Q: What does r2SCAN give for the (110) face of monoclinic gold phosphide (Au₂P₃) in C2/m (terminated by a half layer of Au, with Au and P beneath)?
A: The mean in-plane tensile surface stress is 0.4 N/m.

Q: What does r2SCAN give for the (101̄0) face of hexagonal intermetallic Lu₂CoAl₃ in P6₃/mmc (Lu₂Al-terminated, with 2 Al beneath)?
A: The mean in-plane tensile surface stress is 2.6 N/m.

Q: What does r2SCAN give for the (100) face of cubic intermetallic Ag₃Sn in Fm3̄m (terminated by a half layer of Ag, with AgSn beneath)?
A: The mean in-plane tensile surface stress is 1.0 N/m.

Q: What does r2SCAN give for the (101̄0) face of hexagonal intermetallic LaAu₂ in P6/mmm (Au-terminated, with La beneath)?
A: The mean in-plane tensile surface stress is 1.2 N/m.

Task: estimate the r2SCAN result for the (010) face of β-MoB (Mo-terminated, with B beneath).
Answer: mean in-plane tensile surface stress 2.3 N/m

Q: What does r2SCAN give for the (110) face of orthorhombic intermetallic BaRhIn₃ in Cmmm (terminated by a half layer of In, with In and Ba beneath)?
A: The mean in-plane tensile surface stress is 0.7 N/m.

Task: estimate the r2SCAN+rVV10 result for the (112̄0) face of rhombohedral GeTe (terminated by a half layer of GeTe, with GeTe beneath).
Answer: mean in-plane tensile surface stress 0.2 N/m

Task: estimate the r2SCAN result for the (011̄5) face of eta-Ti₃N₂ (Ti-terminated, with N beneath).
Answer: mean in-plane tensile surface stress 2.3 N/m

Task: estimate the r2SCAN result for the (101̄0) face of hexagonal Mn₆Ge₂B in P6̄2m (Mn-terminated, with Ge beneath).
Answer: mean in-plane tensile surface stress 1.1 N/m

Q: What does r2SCAN give for the (100) face of monoclinic intermetallic BaPdSn in P2₁/c (Ba-terminated, with Sn beneath)?
A: The mean in-plane tensile surface stress is 0.6 N/m.

Q: What does r2SCAN give for the (001) surface of Ba8RhPtAu2 in P2/m (ending in half a plane of Au over 2 Ba)?
A: The mean in-plane tensile surface stress is -0.1 N/m.

Task: estimate the r2SCAN+U+rVV10 result for the (001) face of monoclinic rubidium tungsten chloride (Rb₂WCl₆) in C2/m (RbCl₃-terminated, with W beneath).
Answer: mean in-plane tensile surface stress 0.0 N/m

Q: What does r2SCAN give for the (110) face of orthorhombic tantalum niobium boride (TaNbB) in Cmcm (Nb-terminated, with Ta beneath)?
A: The mean in-plane tensile surface stress is 1.9 N/m.

Task: estimate the r2SCAN+rVV10 result for the (100) surface of Ga2Te5 in I4/m (ending in Te over Te and Ga2Te).
Answer: mean in-plane tensile surface stress 0.2 N/m

Task: estimate the r2SCAN result for the (101) face of tetragonal MnFe₄B₂P in I4/mcm (terminated by a half layer of P, with Fe beneath).
Answer: mean in-plane tensile surface stress 2.0 N/m

Task: estimate the r2SCAN result for the (101̄0) face of hexagonal gadolinium palladium antimonide (GdPdSb) in P6₃mc (PdSb-terminated, with 2 Gd beneath).
Answer: mean in-plane tensile surface stress 1.0 N/m

Task: estimate the r2SCAN+rVV10 result for the (100) surface of C7H12AgNO3S in C2 (ending in H over C, half a plane of H, Ag, S and H).
Answer: mean in-plane tensile surface stress 0.0 N/m

Task: estimate the r2SCAN result for the (101̄0) face of hexagonal intermetallic YAgSn in P6₃mc (terminated by a half layer of Y, with AgSn beneath).
Answer: mean in-plane tensile surface stress -0.6 N/m

Q: What does r2SCAN give for the (110) surface of ScHfN2 in P4/mmm (ending in ScHfN2 over ScHfN2)?
A: The mean in-plane tensile surface stress is 3.4 N/m.

Task: estimate the r2SCAN result for the (101̄1) face of hexagonal Ti in P6/mmm (Ti-terminated, with Ti and Ti beneath).
Answer: mean in-plane tensile surface stress 2.3 N/m

Task: estimate the r2SCAN result for the (100) face of tetragonal intermetallic Nd₂Ni₂In in P4/mbm (Nd-terminated, with Ni beneath).
Answer: mean in-plane tensile surface stress 1.0 N/m

Q: What does r2SCAN give for the (101̄1) face of rhombohedral palladium phosphide (Pd₇P₃) in R3̄ (Pd-terminated, with P beneath)?
A: The mean in-plane tensile surface stress is 0.8 N/m.

Task: estimate the r2SCAN result for the (101̄1) face of trigonal manganese iron germanide (MnFeGe) in P3̄m1 (terminated by a half layer of Mn, with Fe beneath).
Answer: mean in-plane tensile surface stress 1.1 N/m

Task: estimate the r2SCAN result for the (101) surface of V7Ge in I4/mmm (ending in half a plane of Ge over V).
Answer: mean in-plane tensile surface stress 1.6 N/m

Q: What does r2SCAN+rVV10 give for the (110) face of tetragonal barium hafnium sulfide (Ba₂HfS₄) in I4/mmm (terminated by a half layer of S, with Ba₂HfS₂ beneath)?
A: The mean in-plane tensile surface stress is 0.4 N/m.

Q: What does r2SCAN give for the (111) face of tetragonal intermetallic Pt₂CuAl in P4/mmm (Pt₂CuAl-terminated, with Pt₂CuAl beneath)?
A: The mean in-plane tensile surface stress is 3.2 N/m.

Task: estimate the r2SCAN result for the (010) face of orthorhombic scandium germanide (ScGe₃) in Cmcm (terminated by 2 Ge, with Sc beneath).
Answer: mean in-plane tensile surface stress 1.7 N/m

Q: What does r2SCAN give for the (101̄1) face of rhombohedral barium ruthenium iridium oxide (Ba₃Ru₂IrO₉) in R3̄m (terminated by a half layer of BaO, with Ba beneath)?
A: The mean in-plane tensile surface stress is 0.5 N/m.

Q: What does r2SCAN give for the (100) face of A15 Cr₃Ir (terminated by a half layer of Cr, with Cr₂Ir beneath)?
A: The mean in-plane tensile surface stress is -0.4 N/m.

Q: What does r2SCAN+rVV10 give for the (114) surface of AgIn3As2S2 in P-4m2 (ending in AgIn3As2S2 over AgIn3As2S2)?
A: The mean in-plane tensile surface stress is 0.4 N/m.

Task: estimate the r2SCAN+U result for the (301) surface of FeSbO2F2 in C2/c (ending in FeSbO2F2 over FeSbO2F2).
Answer: mean in-plane tensile surface stress 0.0 N/m

Task: estimate the r2SCAN result for the (100) face of orthorhombic YCo₂AsN in Cmcm (YCo₂AsN-terminated, with YCo₂AsN beneath).
Answer: mean in-plane tensile surface stress 0.4 N/m